Simulation summary

Q: What does r²SCAN+rVV10 give for antipolar Pbca-Hf0.5Zr0.5O2 with 12.5% of the host cations replaced by gadolinium and 3.12% of the oxygen sites left vacant to compensate (in-plane lattice fixed to the polar phase's (111) plane at -2% biaxial strain, most stable orientation of this phase, one Hf14Zr14Gd4O62 special quasirandom structure) (remark: not checked against measurements)?
A: The relative energy with respect to the ferroelectric Pca2_1 film is 5.1 meV per formula unit.

Q: What does PBEsol ΔSCF on r²SCAN+rVV10 geometries give for a B atom (in B2H6; bonded to 3 H, and to O and 2 Mg of the surface) of reacted B2H6 (rearranged) on clean MgO(100) surface (coverage = 0.71/nm2) (remark: its lab check passed, but had no case like this; other products may be lower)?
A: The B 1s core-level binding energy (CLBE, from the surface's pre-adsorption vacuum level, aligned to one measured peak) is 195.11 eV.

Q: What does rev-vdW-DF2 give for the Rh_Ni substitutional defect 4.4 Å beneath the Ni-terminated (100) surface of δ-Ni2Si (cell edges b₀ < a₀ < c₀)?
A: The vertical position of Rh above the clean surface's outermost atoms is -4.35 Å, the Rh off-centering distance is 0.07 Å, the shortest d(Rh–Si) is 2.38 Å, the shortest d(Rh–Ni) is 2.61 Å, the Bader charge of the rhodium atom is -0.66 e and the maximum host-atom displacement is 0.16 Å.

Q: What does RPBE give for Cl diffusion along the Σ9 (221)[1-10] symmetric tilt grain boundary in fcc Cu (remark: the same calculation in r2SCAN missed its lab check; may depend on the cell's width)?
A: The activation energy in the easiest direction minus the bulk value is -0.67 eV and the ΔQ + E_seg for the direction of lowest activation energy, with ΔQ = Qgb − Q_bulk is -1.36 eV.